DFT results

We ran DFT-HSE06 on Pb4Se5Sn in R-3m (at 1.5 GPa) and found that its V/N is 28 A^3/atom. We ran GFN1-xTB (tight binding) on Cl4Cu2Mg in Aem2 (at 0.5 GPa) and found that its V/N is 22 A^3/atom. We ran SevenNet-0 (machine-learned potential) on Al5Cu3NiRh in P4mm (+2% biaxial strain in the (100) plane) and found that its V/N is 13 A^3/atom. We ran AM05 on ZnIr2Ge in Fm-3m and found that its density of electronic states g(E) within roughly 0.2 eV on either side of the Fermi level is 0.412 states/eV per atom and its Fermi-surface average of vF is 3.468 10⁵ m/s. When AuHg3Sr4 in Pmm2 is calculated with DFT-PBEsol (remark: doubtful: it relaxed to a cell whose proportions differ from the given one's by over 8%), the Debye temperature from elastic constants is 125.6 K. When Cr2S8Sr3 in R-3m is calculated with DFT-r2SCAN, the ρ is 3.345 g cm⁻³, the mean nearest-neighbor separation is 2.313 angstrom, the lattice parameter a is 6.519 angstrom, the lattice constant c is 25.23 angstrom and the average S-site bond length (first coordination sphere) is 2.109 angstrom. We ran PBEsol+DMFT on CoCuRuTi3 in I4/mmm (-1.5% biaxial strain in the (001) plane) and found that its largest local d moment surviving at long times in the paramagnet is 0.440 Bohr magnetons, its highest instantaneous on-site magnetic moment of the d electrons is 1.635 Bohr magnetons and its QP mass enhancement is 1.389. When CCr2GeLaSi in P4mm is calculated with DFT-PBEsol, the density of electronic states g(E) within roughly 0.2 eV on either side of the Fermi level is 0.673 states/eV per atom, the spin polarization around the Fermi energy is 5.83 %, the Hill-averaged shear modulus GH is 119.1 GPa, the VRH Young's modulus is 284.2 GPa, the elastic stiffness coefficient c11 is 353.4 GPa and the elastic stiffness coefficient c12 is 77.23 GPa. We ran v2-sregTM on CoGe2Ir3 in P-6m2 (at 4 GPa) and found that its density of electronic states g(E) within roughly 0.2 eV on either side of the Fermi level is 0.593 states/eV per atom. When C5H4Br2OS2 in C2/c (at 2 GPa) is calculated with GW (G0W0@PBE), the computed lowest direct band-gap energy E_dir is 3.915 eV. When La2Pb4Pt3Rh in P-4m2 is calculated with DFT-r2SCAN (remark: doubtful), the density of electronic states g(E) within roughly 0.2 eV on either side of the Fermi level is 0.621 states/eV per atom. We ran SG4 on Cu2HgPbS2Te2 in Fmm2 and found that its V/N is 26 A^3/atom. We ran GAM on Nb2O9Sr3Ti in P-3m1 and found that its V/N is 13 A^3/atom. When FH7Lu8O8 in R3m (at 10 GPa) is calculated with DD-r²SCANH, the computed lowest direct band-gap energy E_dir is 5.194 eV. We ran DFT-r2SCAN on GeIr4Si3Zr4 in Pm (-4.5% uniaxial strain along [100], other dimensions held) and found that its mean nearest-neighbor separation is 2.531 angstrom, its min. Ge–1NN distance is 2.487 angstrom and its longest Ge–neighbour distance in the first coordination sphere is 2.798 angstrom. We ran DFT-r2SCAN on CrTa4NbB6 in P2/m (on the lattice of CrTa4NbC6) and found that its density of electronic states g(E) within roughly 0.4 eV on either side of the Fermi level is 0.253 states/eV per atom, its Hill-averaged shear modulus GH is 194.7 GPa, its VRH Young's modulus is 486.3 GPa, its νH is 0.249, its longitudinal wave speed cL in a polycrystal is 7.006 km s⁻¹ and its transverse sound velocity vt of the polycrystalline aggregate is 4.053 km s⁻¹. When Al3As2P in P-3m1 is calculated with PBEsol+D3, the computed electronic band gap is 0.0 eV. When LiNbRuSi in F-43m is calculated with PET-OMat-S (machine-learned potential), the longitudinal wave speed cL in a polycrystal is 6.606 km s⁻¹, the transverse sound velocity vt of the polycrystalline aggregate is 3.692 km s⁻¹ and the Debye temperature from elastic constants is 509.7 K. When HfMn4W in P-3m1 is calculated with DFT-r2SCAN, the V/N is 13 A^3/atom. When Co4Ni3Ti in I4/mmm (at 9 GPa) is calculated with DFT-PBEsol, the V/N is 10 A^3/atom. When Au2InNiPd in P3m1 is calculated with DFT-HSE06, the formation energy from the elements is -0.1 eV atom⁻¹. We ran DFT-HSE06 on AlRu3SbY in P-6m2 (remark: doubtful) and found that its V/N is 18 A^3/atom. We ran DFT-PBEsol on MgLa2NiIn in P4/mmm and found that its density of electronic states g(E) within roughly 0.2 eV on either side of the Fermi level is 0.835 states/eV per atom. We ran HSE06+D3 on Kr (krypton) in Fm-3m (+1% biaxial strain in the (111) plane) and found that its V/N is 55 A^3/atom. When NbS3Se3Sn2 in R3 (at 4 GPa) is calculated with rev-vdW-DF2 (remark: doubtful: the average over energy may be far from the value at the Fermi level itself, and can even change the other way), the density of electronic states g(E) within roughly 0.2 eV on either side of the Fermi level is 0.252 states/eV per atom. We ran DFT (LDA) on CoCuSn2 in P-3m1 and found that its density of electronic states g(E) within roughly 0.2 eV on either side of the Fermi level is 0.633 states/eV per atom and its Fermi-surface average of vF is 5.650 10⁵ m/s. When α-oxygen in C2/m (at 1.5 GPa) is calculated with r²SCAN+D3(BJ), the me* is 1.83 m0. When AsB2P3Sb2 in P3m1 is calculated with PET-MAD-S 1.6 (machine-learned potential) (remark: without LO-TO splitting), the highest phonon wavenumber at q = 0 (without LO–TO splitting) is 825 cm-1. We ran PET-MAD-S 1.6 (machine-learned potential) on Ti4AlC2Se in P-6m2 and found that its softest optical mode frequency at q = 0 (negative if unstable) is 121.8 cm-1. We ran rev-vdW-DF2 on VWZr in Imma (remark: doubtful: it includes the strain energy of another functional's geometry) and found that its formation energy from the elements is -0.1 eV atom⁻¹. When BaSrGeAs2 in P21 (-0.75% biaxial strain in the (001) plane) is calculated with DFT-r2SCAN, the directionally averaged hole effective mass (harmonic mean) is 0.764 m0, the total energy per atom referenced to zero strain is 1.029 meV per atom and the mean in-plane normal stress in the tension-positive convention is -0.672 GPa. We ran DFT (LDA) on O6Pb2SnZr in Pm (remark: doubtful: it includes the strain energy of another functional's geometry) and found that its formation energy from the elements is -2.1 eV atom⁻¹.